First-principles data

transition state of the gas-phase reaction Mo(cyclo[CH2CHCHCHCHCHCH])(CO)2 + Si(NH2)(OSiH3)3 → MoH(NHSi(OSiH3)3)(cyclo[CH2CHCHCHCHCHCH])(CO)2, singlet path; second reactant: a molecular model of an amino group on oxide; surface modeled: silicon oxynitride | ωB97X-D3(BJ) | bond-breaking H···N distance: 1.59 angstrom | H–N Mayer BO (bond being broken): 0.13 | forming Mo–H bond length: 1.69 angstrom | BO_Mayer(Mo–H) of the forming bond: 0.54 | forming Mo–N bond length: 2.18 angstrom | BO_Mayer(Mo–N) of the forming bond: 0.47
reactant complex of the gas-phase silylation Ti(N(CH3)2)4 + SiH2Cl2 → Ti(N(CH3)2)3(SiHCl2) + HN(CH3)2, total electron spin 0 | ωB97X-D3(BJ) | H-N bond distance (bond that forms during the reaction): 2.43 angstrom | H-N Mayer bond order (bond formed by the reaction): 0.00
the transition state of the gas-phase protolysis Ti(N(CH3)2)4 + H2O2 → Ti(N(CH3)2)3(OOH) + HN(CH3)2, singlet path | ωB97X-D3(BJ) | forming H–N bond length: 1.25 angstrom | BO_Mayer(H–N) of the forming bond: 0.48
Pt(NH2)3F3 + NH3 → Pt(NH2)4F2 + HF (gas-phase protonolysis) | ωB97X-D3(BJ) | second reactant's reacting H–N bond length: 1.01 angstrom | second-reactant Mayer bond order for the H–N bond that undergoes reaction: 1.00